Calculations on La2NiRh in Amm2 with r2SCAN meta-GGA yield a R(450 nm) of 55 %, a R(550 nm) of 58 %, a R(633 nm) of 58 % and a R(650 nm) of 57 %.
With r2SCAN meta-GGA, we obtain for Au4InSn5 in Immm a R(450 nm) of 67 %, a R(550 nm) of 72 %, a R(633 nm) of 77 % and a R(650 nm) of 77 %.
With r2SCAN meta-GGA, we obtain for Hf4Ru2In5 in P2/m a R(450 nm) of 52 %, a R(550 nm) of 52 %, a R(633 nm) of 56 % and a R(650 nm) of 57 %.
With r2SCAN meta-GGA, we obtain for V6FeSi in Pm-3 a R(450 nm) of 61 %, a R(550 nm) of 63 %, a R(633 nm) of 64 % and a R(650 nm) of 65 %.
Calculations on CaAu4Zn9 in I4/mcm with r2SCAN meta-GGA yield a R(450 nm) of 64 %, a R(550 nm) of 67 %, a R(633 nm) of 66 % and a R(650 nm) of 67 %.
Calculations on LaCu4Ga in Cmmm with r2SCAN meta-GGA yield a R(450 nm) of 45 %, a R(550 nm) of 52 %, a R(633 nm) of 68 % and a R(650 nm) of 70 %.
With r2SCAN meta-GGA, we obtain for PtAu2 in P-3m1 a R(450 nm) of 57 %, a R(550 nm) of 63 %, a R(633 nm) of 67 % and a R(650 nm) of 68 %.
With r²SCAN+rVV10, we obtain for Ba3RhBi in Pm-3m a R(450 nm) of 41 %, a R(550 nm) of 42 %, a R(633 nm) of 42 % and a R(650 nm) of 43 %.
Calculations on Ir2SnP in P2_1/c with r2SCAN meta-GGA yield a R(450 nm) of 51 %, a R(550 nm) of 53 %, a R(633 nm) of 52 % and a R(650 nm) of 52 %.
With r²SCAN+rVV10, we obtain for BiPtTe in Pmn2_1 a R(450 nm) of 55 %, a R(550 nm) of 52 %, a R(633 nm) of 55 % and a R(650 nm) of 55 %.
With r2SCAN meta-GGA, we obtain for ScPd7 in Fm-3m a R(450 nm) of 57 %, a R(550 nm) of 56 %, a R(633 nm) of 59 % and a R(650 nm) of 60 %.
Calculations on Mg5Bi2 in C2/c with r²SCAN+rVV10 yield a R(450 nm) of 66 %, a R(550 nm) of 63 %, a R(633 nm) of 65 % and a R(650 nm) of 65 %.
With r2SCAN meta-GGA, we obtain for Sc2MgPd4Ga in R-3m a R(450 nm) of 33 %, a R(550 nm) of 39 %, a R(633 nm) of 47 % and a R(650 nm) of 53 %.
Calculations on Zr2Mn3Ir in R-3m with r2SCAN meta-GGA yield a R(450 nm) of 53 %, a R(550 nm) of 55 %, a R(633 nm) of 57 % and a R(650 nm) of 57 %.
Calculations on La4CoPdI2 in P2/m with r²SCAN+rVV10 yield a R(450 nm) of 38 %, a R(550 nm) of 35 %, a R(633 nm) of 32 % and a R(650 nm) of 32 %.
Calculations on CaCu2Zn in P63/mmc with r2SCAN meta-GGA yield a R(450 nm) of 61 %, a R(550 nm) of 67 %, a R(633 nm) of 78 % and a R(650 nm) of 79 %.
Calculations on ScZrN2 in R-3m with r2SCAN meta-GGA yield a R(450 nm) of 11 %, a R(550 nm) of 60 %, a R(633 nm) of 83 % and a R(650 nm) of 85 %.
With r2SCAN meta-GGA, we obtain for BaCu4Al2 in I4/mcm a R(450 nm) of 48 %, a R(550 nm) of 48 %, a R(633 nm) of 49 % and a R(650 nm) of 50 %.
With r2SCAN meta-GGA, we obtain for CaAlSn2 in I4/mmm a R(450 nm) of 58 %, a R(550 nm) of 52 %, a R(633 nm) of 51 % and a R(650 nm) of 51 %.
Calculations on SrAu2Zn6 in P4/mmm with r2SCAN meta-GGA yield a R(450 nm) of 79 %, a R(550 nm) of 78 %, a R(633 nm) of 70 % and a R(650 nm) of 68 %.
With r2SCAN meta-GGA, we obtain for CaAg2Au2 in I4/mmm a R(450 nm) of 54 %, a R(550 nm) of 65 %, a R(633 nm) of 61 % and a R(650 nm) of 60 %.
With r2SCAN meta-GGA, we obtain for LaAu5Ga2Sn in P4/mmm a R(450 nm) of 55 %, a R(550 nm) of 55 %, a R(633 nm) of 55 % and a R(650 nm) of 56 %.
With r2SCAN meta-GGA, we obtain for Y8CP3Se4 in R-3m a R(450 nm) of 27 %, a R(550 nm) of 26 %, a R(633 nm) of 19 % and a R(650 nm) of 17 %.
Calculations on SmPt4In in F-43m with r2SCAN meta-GGA yield a R(450 nm) of 59 %, a R(550 nm) of 60 %, a R(633 nm) of 56 % and a R(650 nm) of 55 %.
Calculations on La3Ga4Si4 in C2/m with r2SCAN meta-GGA yield a R(450 nm) of 52 %, a R(550 nm) of 52 %, a R(633 nm) of 56 % and a R(650 nm) of 57 %.
With r2SCAN meta-GGA, we obtain for Ho2Pd2Pb in P4/mbm a R(450 nm) of 52 %, a R(550 nm) of 50 %, a R(633 nm) of 52 % and a R(650 nm) of 52 %.
With r2SCAN meta-GGA, we obtain for Mg3Pd7As4 in C2/m a R(450 nm) of 47 %, a R(550 nm) of 49 %, a R(633 nm) of 57 % and a R(650 nm) of 57 %.
With r2SCAN meta-GGA, we obtain for Pt2SbAs in P3m1 a R(450 nm) of 62 %, a R(550 nm) of 65 %, a R(633 nm) of 59 % and a R(650 nm) of 58 %.
Calculations on CaLa3Y2Se6 in C2/m with r²SCAN+rVV10 yield a R(450 nm) of 9 %, a R(550 nm) of 27 %, a R(633 nm) of 34 % and a R(650 nm) of 39 %.
Calculations on Hf2MoAl in Fm-3m with r2SCAN meta-GGA yield a R(450 nm) of 51 %, a R(550 nm) of 46 %, a R(633 nm) of 50 % and a R(650 nm) of 52 %.
With r2SCAN meta-GGA, we obtain for ZrPd6Cu5 in Cmmm a R(450 nm) of 62 %, a R(550 nm) of 58 %, a R(633 nm) of 60 % and a R(650 nm) of 60 %.
With r2SCAN meta-GGA, we obtain for Ag4Sn in I4/m a R(450 nm) of 69 %, a R(550 nm) of 69 %, a R(633 nm) of 73 % and a R(650 nm) of 74 %.